Computed values

Crystal; Case; Theory; Remark; Quadrupole coupling constant C_Q of ¹¹⁵In [MHz]
amorphous In-Zn oxide (In:Zn = 2:1); "In atom (bonded to 5 O; 3.51 Å from the defect) at an O vacancy (charge 0; the missing O was bonded to 3 In; nearest metals In at 1.6 Å, In at 2.0 Å, In at 2.4 Å, Zn at 3.1 Å and In at 3.5 Å)"; LAK on r²SCAN geometries; "such values missed their lab check, which had only other elements; a learned potential made the glass"; -200